Simulation summary

Compound, Space group, Theory, Result
Tl2SiSeS2, "P-1, no. 2", r2SCAN+rVV10, Tl 6s orbital occupancy per atom 1.9; VBM-referenced center of mass of the occupied Tl 6s partial DOS -4.20 eV; Tl 6p orbital occupancy per atom 0.9; Si 3p orbital occupancy per atom 2.2; Se 4p orbital occupancy per atom 4.5; VBM-referenced center of mass of the occupied Se 4p partial DOS -1.92 eV
Gd3BiO4I4, Amm2, r2SCAN+rVV10, Bi 6p orbital occupancy per atom 1.5; VBM-referenced center of mass of the occupied Bi 6p partial DOS -3.95 eV; O 2p orbital occupancy per atom 4.9; VBM-referenced center of mass of the occupied O 2p partial DOS -3.00 eV; I 5p orbital occupancy per atom 5.3; VBM-referenced center of mass of the occupied I 5p partial DOS -1.45 eV
BaZn2Ga6, "P4/mmm, no. 123", r2SCAN, Ga 4p orbital occupancy per atom 2.2; barycentre of the filled part of the Ga 4p band referenced to the Fermi energy -3.84 eV
V12WGe3, "Pmmm, no. 47", r2SCAN, Ge 4p orbital occupancy per atom 3.3; barycentre of the filled part of the Ge 4p band referenced to the Fermi energy -3.65 eV